DFT results

According to r2SCAN meta-GGA, K2Cu3As4O12 (C2/m, No. 12) has an energy separation to the next valence band of the same spin of 0.00 eV. According to HSE06 hybrid DFT, GdHPo (P-6m2, No. 187) has a theoretical E_gap of 2.15 eV. According to r²SCAN + spin-orbit coupling, MgZrTeO6 (P-31c, No. 163) has a VB spin splitting of 0.00 meV, a valence-band spin-splitting constant of 0.00 eV Å, a SOC-induced conduction-band spin splitting of 0.00 meV and a coefficient α of the linear-in-k spin splitting in the conduction band of 0.00 eV Å. At the HSE06 hybrid DFT level, the calcium cerium hafnium arsenide Ca2CeHfAs4 (P2/m, No. 10) shows a theoretical min. direct gap of 0.37 eV, a theoretical band gap in the presence of spin-orbit coupling of 0.32 eV and a theoretical direct band gap with SOC of 0.32 eV. According to r2SCAN meta-GGA, the La-Cu-Zn compound LaCuZn (C2/m, No. 12) has an Im ε_inter at ħω = 3 eV of 9.2 and an Im ε_inter at ħω = 5 eV of 6.4. According to r2SCAN meta-GGA, the calcium iron nitride Ca2Fe2N3 (C2/m, No. 12) has an electron band mass of 1.90 mₑ. At the r2SCAN meta-GGA level, the 121Sb Mössbauer spectrum of Ti2InSb3 (P-4m2) shows a ⟨δ⟩ relative to InSb of 0.14 mm/s. According to r2SCAN meta-GGA, MnNi2Zn (Fm-3m) has a Drude plasma frequency of 6.41 eV, a Fermi velocity v_F (rms) of 8.63 ×10⁵ m/s, an interconnect figure of merit ρλ of 11.3 ×10⁻¹⁶ Ω m² and a spin polarization P of the electric current of 88 %.